Simulation summary

According to PBEsol, the (100) surface of tetragonal NaBeP (P4/nmm, #129) (9.4 Å slab) has a surface formation energy of 0.7 J/m^2.
According to r2SCAN, the (110) surface of orthorhombic LaNi<sub>3</sub>Zn<sub>2</sub> (Cmcm, #63) (12.2 Å slab) has a surface formation energy of 1.4 J/m^2.
According to PET-OMat-S (machine-learned potential), the (001) surface of monoclinic La<sub>8</sub>PdSn<sub>2</sub> (C2/m, #12) (6.4 Å slab) has a surface formation energy of 0.7 J/m^2.
At the r2SCAN level, the (11-20) surface of rhombohedral InSnSb (R3m, #160) (4.2 Å slab) shows a surface formation energy of 0.4 J/m^2.
At the BEEF-vdW level, the (010) surface of FeNiSe4 (P21/c) (11.6 Å film) (remark: doubtful: it includes the strain energy of another functional's geometry) shows a surface formation energy of 0.4 J/m^2.
At the PBEsol level, the (100) surface of SrNiGe3 (I4mm) (6.5 Å film) shows a surface formation energy of 0.9 J/m^2.
According to PBEsol, the (010) surface of Sr3Al2Ge2 (Immm) (7.2 Å film) has a surface formation energy of 0.9 J/m^2.
According to HSE06, the (001) surface of monoclinic Y<sub>4</sub>RhNi (C2/c, #15) (10.1 Å slab) (remark: doubtful: it includes the strain energy of another functional's geometry) has a surface formation energy of 1.0 J/m^2.
At the r2SCAN+D3(BJ) level, the (100) surface of tetragonal Hf<sub>5</sub>N<sub>4</sub> (I4/m, #87) (3.5 Å slab) (remark: doubtful: it includes the strain energy of another functional's geometry) shows a surface formation energy of 2.6 J/m^2.
According to PET-OMat-S (machine-learned potential), the (001) surface of orthorhombic Pd<sub>8</sub>AuIn<sub>2</sub> (Immm, #71) (6.0 Å slab) has a surface formation energy of 1.3 J/m^2.
According to PBEsol, the (100) surface of La2SnSe5 (Pbam) (4.0 Å film) has a surface formation energy of 0.5 J/m^2.
According to r2SCAN+SOC, the (110) surface of In2BiTe (Cmcm) (9.1 Å film) (remark: doubtful: it includes the strain energy of another functional's geometry) has a surface formation energy of 0.2 J/m^2.